Computed values

Crystal & Symmetry & System & Theory & Remark & Result & measured \\
\hline
(010)-oriented Hf3Rh2PdGaAl2 surface & Amm2 & t_film = 6.2 Å & PET-MAD-S 1.6 (machine-learned potential) & - & surface formation energy 2.3 J/m2 & - \\
In2GaAl3Sb6 (indium gallium aluminum antimonide) & Pm & As atom occupying a Sb lattice site (site 4 of 6), sublattice concentration 1/24 & HSE06 hybrid DFT & - & substitutional energy -0.4 eV & - \\
intermetallic BaPd2Bi3 & R-3m & neutral N interstitial defect, 24-atom host supercell & DFT-LDA & - & D(E) averaged from about 0.4 eV below to about 0.4 eV above EF 0.476 states/eV per atom & - \\
Ge3SiC4 & Cm & - & DFT-LDA & doubtful: the gap is so narrow that the bands may be crossed or inverted & theoretical energy band gap 0.1 eV & - \\
Y2LuScO6 (yttrium lutetium scandium oxide) & P-6m2 & Cl atom occupying an O lattice site (next to 3 Lu), sublattice concentration 1/18 & r2SCAN meta-GGA & doubtful & substitutional energy 6.0 eV & - \\
intermetallic ZrTa4 & I4/m & - & DFT (PBEsol) & - & D(E) averaged from about 0.4 eV below to about 0.4 eV above EF 1.346 states/eV per atom & - \\
intermetallic Ti3In & Fm-3m & neutral N interstitial defect, 32-atom host supercell, Ti-rich regime & HSE06 hybrid DFT & doubtful: it includes the strain energy of another functional's geometry & formation enthalpy -2.4 eV & - \\
L12 Fe3Al & Pm-3m & - & DFT (PBEsol) & - & B0 180 GPa & Fe3Al (Fm-3m): bulk modulus = 136 GPa (298 K, isothermal) \\
intermetallic Pt7Ag5 & P2/m & - & PET-OMAD-S (machine-learned potential) & - & min. optical phonon freq. at Γ (imag. as negative) 75.62 cm-1 & - \\
SrRuIrGa2 & I-4m2 & neutral Ru-on-Ir antisite, 25-atom cell, from the pure elements & HSE06 hybrid DFT & doubtful: it includes the strain energy of another functional's geometry & formation enthalpy 1.3 eV & - \\
WTa2Nb4 & C2/m & - & r2SCAN meta-GGA & - & D(E) averaged from about 0.4 eV below to about 0.4 eV above EF 1.166 states/eV per atom; energy relative to the composition-weighted average of WNb6 and WTa6 in their C2/m forms -1.691 meV/atom & - \\
KNa2VSe4 (potassium sodium vanadium selenide) & I-42m & (100)-oriented surface, t_film = 3.7 Å & BEEF-vdW & doubtful: it includes the strain energy of another functional's geometry & surface formation energy 0.3 J/m2 & - \\
Ga3Al3PAs5 & P1 & neutral antisite P on the Al sublattice (site 2 of 3), 24-atom host supercell & DFT (PBEsol) & - & theoretical energy gap between occupied and unoccupied states 0.000 eV & - \\
ZrMoSe4 (zirconium molybdenum selenide) & Cm & - & HSE06+D3(BJ) & doubtful: it includes the strain energy of another functional's geometry & heat of formation -1.0 eV atom⁻¹ & - \\
(001)-oriented orthorhombic NiSe2 surface & - & t_film = 9.1 Å & HSE06 hybrid DFT & - & work function Φ 4.8 eV & - \\
SrVO3 (strontium vanadium oxide) & P21/m & (010)-oriented surface, t_film = 4.0 Å & HSE06 hybrid DFT & - & total magnetic moment per atom 0.2 μ_B/atom & - \\
intermetallic Mn3Fe4 & I4/mmm & - & r2SCAN+rVV10 & - & total magnetic moment per atom 1.8 μ_B/atom & - \\
Heusler DyPd2Sn & - & - & HSE06 hybrid DFT & - & D(E) averaged from about 0.2 eV below to about 0.2 eV above EF 1.738 states/eV per atom; spin polarization near the Fermi level -77.84 %; largest atomic spin magnetic moment 5.077 μB & ordered moment = 6.7 μB (L2_1 (Heusler), for Dy) \\
KCaClBr2 & Cmcm & - & HSE06 hybrid DFT & - & theoretical energy band gap 5.9 eV & - \\
BeP2 (beryllium phosphide) & C2/c & Br atom occupying a P lattice site (site 2 of 5), sublattice concentration 1/32 & r2SCAN+rVV10 & - & substitutional energy 1.8 eV & - \\
VW2GeSi5 & I4mm & - & DFT-LDA & doubtful: it includes the strain energy of another functional's geometry & heat of formation -0.4 eV atom⁻¹ & - \\
La5SnTe4 (lanthanum tin telluride) & I4/m & (110)-oriented surface, t_film = 14.4 Å & r2SCAN+SOC & - & work function Φ 2.6 eV & - \\
V2Mn3CoSi2 (vanadium manganese cobalt silicide) & R3m & neutral antisite vanadium on the Co sublattice, 32-atom host supercell & r2SCAN meta-GGA & - & D(E) averaged from about 0.4 eV below to about 0.4 eV above EF 0.421 states/eV per atom; spin polarization near the Fermi level -56.23 %; M_tot per cell 3.899 μB; largest atomic spin magnetic moment 1.240 μB & - \\
Cs2Li3At5 & C2/m & (010) surface, 4.8 Å film & r2SCAN meta-GGA & - & surface formation energy 0.1 J/m2 & - \\
Cs2RbFeF6 (cesium rubidium iron fluoride) & Fm-3m & - & N12 & - & theoretical largest spacing between adjacent energy levels near the Fermi level 1.483 eV; theoretical energy gap between occupied and unoccupied states 1.254 eV & - \\
intermetallic ThCd2 & P6/mmm & - & r2SCAN meta-GGA & doubtful & D(E) averaged from about 0.2 eV below to about 0.2 eV above EF 0.811 states/eV per atom; Fermi velocity averaged over the Fermi surface 4.412 10⁵ m/s & - \\
intermetallic SrCaAg2 & Pmma & neutral Sr-site vacancy, 32-atom host supercell & SG4 & - & D(E) averaged from about 0.4 eV below to about 0.4 eV above EF 0.555 states/eV per atom & - \\
velikite (Cu2HgSnS4) & - & Pt atom occupying a Sn lattice site, sublattice concentration 1/5 & DFT-LDA & doubtful: it includes the strain energy of another functional's geometry & substitutional energy 1.5 eV & - \\
(0001)-oriented intermetallic TaCo3 surface & P63/mmc & t_film = 10.3 Å & HSE06 hybrid DFT & - & total magnetic moment per atom 0.7 μ_B/atom & - \\
intermetallic FePtNi2 & I-4m2 & - & mTASK & - & total magnetic moment per atom 1.3 μ_B/atom & - \\
Ga3Al2BAs6 & P3m1 & Ge atom occupying an Al lattice site (site 1 of 2), sublattice concentration 1/6 & M06-SX & - & theoretical largest spacing between adjacent energy levels near the Fermi level 0.761 eV; theoretical energy gap between occupied and unoccupied states 0.000 eV & - \\
Y4Se3S & Pm-3m & neutral antisite S on the Se sublattice, 32-atom host supercell & MS1 & - & D(E) averaged from about 0.4 eV below to about 0.4 eV above EF 0.482 states/eV per atom & - \\